1. (0001) surface of β-Si3N4 with NH2 and NH coverages of 6.0 and 6.0 nm⁻², C atom (in C7H9Ru; bonded to 3 H and C) of the adsorbed product of the step N-H* + Ru(EtCp)2 → N-Ru(EtCp)* + EtCpH, surface coverage 0.67 nm⁻²: r²SCAN ΔSCF on r²SCAN+rVV10 geometries (remark: not checked against measurements; the product may have lower forms) core-level C 1s binding-energy shift (relative to C bonded to 3 H and C in gaseous Ru(EtCp)2) -1.25 eV, initial-state part of the C 1s shift (relative to C bonded to 3 H and C in gaseous Ru(EtCp)2) -0.42 eV, final-state (screening) part of the C 1s shift (relative to C bonded to 3 H and C in gaseous Ru(EtCp)2) -0.83 eV
2. hydroxylated monoclinic HfO2(-111) surface (2.3 terminal OH/nm², 2.3 bridging OH/nm²), C atom (bonded to 2 H, C and Al; C-C 1.54 Å, C-Al 1.98 Å) of intact adsorbed AlEt3, surface coverage 0.76 nm⁻²: PBEsol ΔSCF on r²SCAN+rVV10 geometries (remark: not checked against measurements; a bond of the surface opens) C 1s CLS (ref. C bonded to 2 H, C and Al in AlEt3 gas) -1.36 eV
3. Si(100)-(2×1), with one Cl on each dimer atom, C atom (in C4H8O; bonded to 3 H and C) of reacted butanal (inserted into a surface Si-Si bond), coverage 0.85 per nm²: HSE06 ΔSCF on r²SCAN+rVV10 geometries (remark: not checked against measurements; other products may be lower) core-level C 1s binding-energy shift (relative to C bonded to 3 H and C in gaseous butanal) -0.85 eV
4. bare TiN(100) surface, C atom (bonded to H, 2 C and Co; one of 2 alike) of intact adsorbed CoCp(CO)2, surface coverage 0.86 nm⁻²: PBEsol ΔSCF on r²SCAN+rVV10 geometries (remark: not checked against measurements; partly dissociated, with a bond stretched by over 18%) core-level C 1s binding-energy shift (relative to C bonded to H, 2 C and Co in gaseous CoCp(CO)2, after adding the adsorbate-free surface's work function) -3.65 eV
5. a-SiO2 functionalized with OH at 4.1 groups/nm², C atom (bonded to H and 2 C; one of 4 alike) of intact adsorbed MgCp2, surface coverage 0.69 nm⁻²: r²SCAN ΔSCF on r²SCAN+rVV10 geometries (remark: not checked against measurements; one small patch, and a learned potential made the glass; the surface is metastable, as it has a lower form; partly dissociated, with a bond stretched by over 18%) C 1s BE shift from Cp2Mg vapor (reference atom: C bonded to H, 2 C and Mg) -1.25 eV, initial-state part of the C 1s shift (relative to C bonded to H, 2 C and Mg in gaseous MgCp2) -0.57 eV, final-state (screening) part of the C 1s shift (relative to C bonded to H, 2 C and Mg in gaseous MgCp2) -0.68 eV
6. bare Mo(110) slab, C atom (in C4H4S; bonded to H and C, and to 3 Mo of the surface) of reacted thiophene (rearranged), surface coverage 0.89 nm⁻²: PBEsol ΔSCF on r²SCAN+rVV10 geometries (remark: not checked against measurements; other products may be lower) core-level C 1s binding-energy shift (relative to C bonded to H, C and S in gaseous thiophene, after adding the adsorbate-free surface's work function) -2.06 eV
7. (111) surface of iridium with 25% of its fcc hollows occupied by oxygen in a 2×2 superstructure, C atom (bonded to N and 2 C; C-N 1.35 Å, C-C 1.39 to 1.41 Å) of intact adsorbed benzotriazole, surface coverage 0.98 nm⁻²: r²SCAN ΔSCF on r²SCAN+rVV10 geometries (remark: not checked against measurements) core-level C 1s binding-energy shift (relative to C bonded to N and 2 C in gaseous benzotriazole, 1.36, 1.39 and 1.41 Å from its heavy neighbours, after adding the adsorbate-free surface's work function) -0.29 eV, initial-state part of the C 1s shift (relative to C bonded to N and 2 C in gaseous benzotriazole, 1.36, 1.39 and 1.41 Å from its heavy neighbours, after adding the adsorbate-free surface's work function) 1.53 eV, final-state (screening) part of the C 1s shift (relative to C bonded to N and 2 C in gaseous benzotriazole, 1.36, 1.39 and 1.41 Å from its heavy neighbours, after adding the adsorbate-free surface's work function) -1.82 eV
8. bare W(110), C atom (bonded to H and 2 C, and to 3 W of the surface) of intact adsorbed Ru(EtCp)2, coverage 0.88 per nm²: PBEsol ΔSCF on r²SCAN+rVV10 geometries (remark: not checked against measurements; partly dissociated, with a bond stretched by over 18%) C 1s core-level shift (CLS), vacuum-aligned by adding the adsorbate-free surface's work function, referenced to C bonded to H, 2 C and Ru in an isolated Ru(EtCp)2 molecule (heavy-neighbour distances 1.43, 1.43 and 2.18 Å) -0.23 eV
9. pristine C54 TiSi2(001), C atom (in C2H6N; bonded to 3 H and N; one of 6 alike) of reacted Sn(NMe2)4 (split into C2H6NSn (on Si and Ti), 2 × C2H6N (on Ti) and C2H6N (on Si)), surface coverage 0.64 nm⁻²: RPBE ΔSCF on r²SCAN+rVV10 geometries (remark: not checked against measurements; the thin slab distorts; the surface is metastable, as it has a lower form; other products may be lower) C 1s binding energy shift with respect to C bound to 3 H and one N in gas-phase TDMASn after adding the work function of the adsorbate-free surface -1.76 eV
10. bare, unpassivated (0001) surface of the α polymorph of Al2O3, C atom (bonded to 3 H and N; C-N 1.47 Å; one of 5 alike) of intact adsorbed ZrCp(NMe2)3, surface coverage 0.73 nm⁻²: HSE06 ΔSCF on r²SCAN+rVV10 geometries (remark: not checked against measurements; partly dissociated, with a bond stretched by over 18%; at best metastable, as a reacted form is lower) C 1s binding energy shift with respect to C bound to 3 H and one N in gas-phase CpZr(NMe2)3 -0.33 eV
11. bare Ru(0001), C atom (in C6H5CoO; bonded to O and Co, and to 3 Ru of the surface) of reacted CoCp(CO)2 (split into C6H5CoO (on Ru) and CO (on Ru)), coverage 0.99 per nm²: PBEsol ΔSCF on r²SCAN+rVV10 geometries (remark: not checked against measurements; other products may be lower) C 1s BE shift with respect to C bonded to O and Co in CoCp(CO)2 vapor, with the adsorbate-free surface's WF added -2.28 eV
12. bare a-InGaZnO4 surface, C atom (bonded to 2 H, O and C; C-O 1.41 Å, C-C 1.51 Å; one of 3 alike) of intact adsorbed Si(OEt)4, surface coverage 0.86 nm⁻²: HSE06 ΔSCF on r²SCAN+rVV10 geometries (remark: not checked against measurements; one small patch, and a learned potential made the glass; at best metastable, as a reacted form is lower) core-level C 1s binding-energy shift (relative to C bonded to 2 H, O and C in gaseous Si(OEt)4) 0.00 eV
13. N-incorporated SiO2 on the polar surfaces of 4H-SiC, C atom (bonded to 1 H at 1.09 Å and 3 Si at 2.00 to 2.02 Å; 3.0 Å from the defect's centre; 0.5 Å into the amorphous SiO2 from the interface at the Si face (0001) of 4H-SiC) at an O vacancy (charge 0; 2.0 Å into the amorphous SiO2 from the interface at the Si face (0001) of 4H-SiC) in a stack: r²SCAN ΔSCF on HSE06 geometries (remark: atoms' shifts narrowly missed their lab check; one small model of the interface) change in the same atom's C 1s binding energy on introducing the defect 0.13 eV
14. ZrO2(-111) (monoclinic, clean surface), C atom (in C9H24HfN3; bonded to 2 H, N and C; one of 3 alike) of the adsorbed product of the step Hf(NEtMe)4 → Hf(NEtMe)3* + NEtMe*, surface coverage 0.75 nm⁻²: r²SCAN ΔSCF on r²SCAN+rVV10 geometries (remark: not checked against measurements; the product may have lower forms) XPS chemical shift of C 1s vs. C bonded to 2 H, N and C in Hf(NEtMe)4(g) -0.09 eV, initial-state part of the C 1s shift (relative to C bonded to 2 H, N and C in gaseous Hf(NEtMe)4) 1.04 eV, final-state (screening) part of the C 1s shift (relative to C bonded to 2 H, N and C in gaseous Hf(NEtMe)4) -1.13 eV
15. bare Rh(111) slab, C atom (bonded to 3 H and Al, and to Rh of the surface; one of 2 alike) of intact adsorbed AlMe3, surface coverage 1.01 nm⁻²: RPBE ΔSCF on r²SCAN+rVV10 geometries (remark: not checked against measurements) C 1s core-level shift with respect to C bound to 3 H and Al in gaseous TMA, after addition of the adsorbate-free surface work function -0.79 eV
16. bare Co(0001) slab, C atom (in C2H5S; bonded to 3 H and C) of the adsorbed product of the step EtSH → SEt* + H* (EtSH dissociates at a bond to H), surface coverage 1.19 nm⁻²: r²SCAN ΔSCF on r²SCAN+rVV10 geometries (remark: not checked against measurements; the product may have lower forms; the hole is probably overscreened in this small cell) core-level C 1s binding-energy shift (relative to C bonded to 3 H and C in gaseous EtSH, after adding the adsorbate-free surface's work function) -0.96 eV, final-state (screening) part of the C 1s shift (relative to C bonded to 3 H and C in gaseous EtSH, after adding the adsorbate-free surface's work function) -2.11 eV
17. bare NiAl(110) surface, C atom (in a molecule with no bond to the surface; bonded to H, 2 C and Ru; one of 8 alike) of intact adsorbed Ru(EtCp)2, surface coverage 1.08 nm⁻²: PBEsol ΔSCF on r²SCAN+rVV10 geometries (remark: not checked against measurements; the hole is probably overscreened in this small cell) C 1s core-level shift (CLS), vacuum-aligned by adding the adsorbate-free surface's work function, referenced to C bonded to H, 2 C and Ru in an isolated Ru(EtCp)2 molecule (heavy-neighbour distances 1.43, 1.43 and 2.18 Å) -0.86 eV
18. Si0.5Ge0.5(100)-(2×1), with one H on each dimer atom, C atom (in C3H7O2; bonded to H, 2 O and C) of reacted EtCOOH (turned into C3H7O2 (with H from the slab, on Si)), coverage 0.82 per nm²: r²SCAN ΔSCF on r²SCAN+rVV10 geometries (remark: not checked against measurements; one random arrangement of the alloy; other products may be lower) core-level C 1s binding-energy shift (relative to C bonded to 2 O and C in gaseous EtCOOH) -2.53 eV, initial-state part of the C 1s shift (relative to C bonded to 2 O and C in gaseous EtCOOH) -0.28 eV, final-state (screening) part of the C 1s shift (relative to C bonded to 2 O and C in gaseous EtCOOH) -2.25 eV